HSE06@PBE run on HfZr3O8 [Amm2], at 15 GPa finished: calculated minimum direct band gap = 6.309 eV
PET-OMat-S (machine-learned potential) run on SnGeS2 [Cm] (remark: without LO-TO splitting) finished: highest optical phonon frequency at Γ = 240 1/cm
MACE-MPA-0 (machine-learned potential) run on HfTeSe [P3m1] (remark: doubtful: it includes the strain energy of another functional's geometry) finished: formation energy per atom = -1.09 eV atom⁻¹
DFT-LDA run on CdSnS₂ [P-6m2] finished: cell volume per atom = 28.4 Å^3/atom
DFT (PBEsol) run on Ni₆PtMn [Pmm2] finished: crystallographic density Dx = 11.06 g/cm³, average nearest-neighbor distance ⟨dNN⟩ = 2.485 Å, cell parameter a = 4.093 Å, unit-cell parameter b = 5.041 Å, unit cell dimension c = 4.380 Å, average Mn-site bond length (12 nearest neighbors) = 2.519 Å
WC run on InGdN₂ [R-3m], (0001) in-plane biaxial strain of +2% finished: net spin moment = 1.75 μB per atom
PBE+U run on Co₃GdGe₂ [P-62m] finished: net spin moment = 1.16 μB per atom
PBEsol+D3 run on Sb₂SSeI₂ [Pmn2₁], under +5.4% shear between [100] and [001] (remark: doubtful) finished: orientationally averaged effective hole mass (harmonic average) = 1.025 m_0
DFT (PBE) run on BeTaMoNi3 [P-3m1] finished: formation energy per atom = -0.24 eV atom⁻¹
DFT (PBEsol) run on Ga₂S₂Te [I4₁md] (remark: doubtful) finished: orientationally averaged effective hole mass (harmonic average) = 0.489 m_0
DFT (PBEsol) run on HgZnSTe [P3m1] finished: lowest zone-center optical phonon frequency (negative if imaginary) = 30.64 1/cm
PBE+U run on Ga₃CoEu₃Dy₅ [P6₃mc] finished: formation energy per atom = -0.23 eV atom⁻¹
DFT (PBEsol) run on Hg₄SSe₃ [Pm] finished: average Hg-site bond length (4 nearest neighbors) = 2.635 Å
DFT (PBE) run on Au3CdPb [P3m1], -1.5% uniaxial strain along [11-20] finished: electronic DOS in a window of about ±0.2 eV centered on the Fermi energy = 0.288 states/eV per atom
PET-MAD-S 1.6 (machine-learned potential) run on Hf₃Ca₃Si₂C₂ [P-4m2] (remark: without LO-TO splitting) finished: highest optical phonon frequency at Γ = 680 1/cm
PET-OMAD-S (machine-learned potential) run on WTiSr₂BaO₈ [R3m] finished: lowest zone-center optical phonon frequency (negative if imaginary) = -72.97 1/cm
PET-OMAD-S+D3(BJ) (machine-learned potential) run on Al₅In₂PAs₆ [Cm] finished: θD^el = 320.7 K
DFT-LDA run on FeLiF₃ [Cmc2₁], (001) in-plane biaxial strain of -1.2% finished: net spin moment = 0.00 μB per atom
r2SCAN+D3(BJ) run on SnSiO₄ [Cmmm] finished: direction-averaged optical dielectric constant = 3.870
DFT (PBE) run on SnZnO₂, free-standing 2D crystal (remark: doubtful) finished: CBM depth below vacuum = 2.10 eV
DFT (PBE) run on RuNiAl3 [I4mm], -2% biaxial strain in the (110) plane finished: electronic DOS in a window of about ±0.2 eV centered on the Fermi energy = 0.313 states/eV per atom, strain energy per atom = 11.74 meV per atom, avg. in-plane stress (+ = tension) = -7.147 GPa
HSEsol run on SnRuSr₂O₆ [I4/m], pressurized to 5 GPa finished: largest atomic spin magnetic moment = 1.178 Bohr magnetons
DFT (PBEsol) run on LuTiSO6 [P312] finished: formation energy per atom = -2.42 eV atom⁻¹
DFT-LDA run on BiSbSTe2, sheet (remark: doubtful) finished: CBM depth below vacuum = 4.21 eV
DFT (PBE) run on TlCsCl₃ [Fm-3m], -3% biaxial strain parallel to (001), zero out-of-plane strain finished: calculated minimum direct band gap = 1.322 eV
DFT (PBEsol) run on wolframite-type ScNbO4 [P2/c], -1% biaxial strain in the (001) plane finished: cell volume per atom = 11.4 Å^3/atom
PET-MAD-S 1.6 (machine-learned potential) run on Ag₄SrPSb [R3m] finished: formation energy per atom = -0.33 eV atom⁻¹
CHGNet 0.3.0 (machine-learned potential) run on Ti₄CN₃ [Cmmm], +2% biaxial strain parallel to (001), zero out-of-plane strain finished: strain energy per atom = 14.02 meV per atom, avg. in-plane stress (+ = tension) = 10.50 GPa
DFT (PBE) run on Zr₃HfC₄ [Pm-3m] finished: electronic DOS in a window of about ±0.2 eV centered on the Fermi energy = 0.142 states/eV per atom
MACE-MPA-0 (machine-learned potential) run on Be₂Cd₂S₃Te [P3m1] finished: C11 = 62.83 GPa, C12 = 36.73 GPa, C13 = 48.34 GPa, C33 = 138.9 GPa, C44 = -1.67 GPa
DFT-LDA run on FeOCl [P2/c] finished: largest atomic spin magnetic moment = 3.698 Bohr magnetons
DFT (PBEsol) run on TaCrN2 [P4/mmm], +3% biaxial strain in the (001) plane finished: electronic DOS in a window of about ±0.2 eV centered on the Fermi energy = 0.461 states/eV per atom, mean carrier speed at the Fermi energy = 6.025 10⁵ m/s, degree of spin polarisation around EF = 12.34 %, largest atomic spin magnetic moment = 2.465 Bohr magnetons, strain energy per atom = 33.60 meV per atom, avg. in-plane stress (+ = tension) = 16.83 GPa